Computed values

[DFT-r2SCAN] ordered Mg0.5Hg0.5Te (I-42d, No. 122): volumetric mass density = 5.75 g/cc, ΔE vs. competing phases = 14 meV atom⁻¹, E_coh = 2.29 eV/atom
[DFT-r2SCAN] Nb2Fe3Ga (P63/mmc, No. 194): volumetric mass density = 8.45 g/cc, ΔE vs. competing phases = 6 meV atom⁻¹, E_coh = 5.13 eV/atom, D(E_F) = 0.98 per eV per atom
[DFT-r2SCAN] Nd3W2N6 (I4/mmm, No. 139): volumetric mass density = 9.52 g/cc, ΔE vs. competing phases = 43 meV atom⁻¹, D(E_F) = 0.24 per eV per atom
[DFT-r2SCAN] γ-Y2Si2O7: volumetric mass density = 4.05 g/cc, ΔE vs. competing phases = -22 meV atom⁻¹, E_coh = 6.89 eV/atom [lab value: density 4.04 g/cm³ (γ, theoretical density)]
[r²SCAN+rVV10] ullmannite-type IrSbSe: volumetric mass density = 10.92 g/cc, ΔE vs. competing phases = -129 meV atom⁻¹, E_coh = 4.92 eV/atom [lab value: density 11.04 g/cm³ (pyrite type, 298 K, ordered, X-ray density)]
[DFT-r2SCAN] K2BaO2 (P-3m1, No. 164): volumetric mass density = 3.87 g/cc, ΔE vs. competing phases = 40 meV atom⁻¹, E_coh = 3.65 eV/atom
[DFT-r2SCAN] VFe14Ge (Cmmm, No. 65): volumetric mass density = 7.89 g/cc, ΔE vs. competing phases = 15 meV atom⁻¹, E_coh = 4.67 eV/atom, D(E_F) = 0.56 per eV per atom
[DFT-r2SCAN] ScHf2N3 (P-3m1): volumetric mass density = 10.69 g/cc, ΔE vs. competing phases = 11 meV atom⁻¹, E_coh = 7.26 eV/atom, D(E_F) = 0.24 per eV per atom